formula; space group; theory; theoretical VBM–CBM gap [eV]
TaV3Mo4; #47; HISS; 0.00